DFT results

HSE12 predicts that LiCuSc2S4 (space group #121) (on the lattice of LiCuSc2Se4) (remark: without LO-TO splitting) has a highest phonon wavenumber at q = 0 (without LO–TO splitting) of 312 cm-1.
DFT-r2SCAN predicts that Cs2H2FBr3 (space group #42) (remark: without LO-TO splitting) has a highest phonon wavenumber at q = 0 (without LO–TO splitting) of 3059 cm-1.
DFT-r2SCAN gives Hf4InAl (space group #187) (remark: without LO-TO splitting) a highest phonon wavenumber at q = 0 (without LO–TO splitting) of 277 cm-1.
SevenNet-l3i5 (machine-learned potential) predicts that KAg2PTe4 (space group #121) (remark: without LO-TO splitting) has a highest phonon wavenumber at q = 0 (without LO–TO splitting) of 294 cm-1.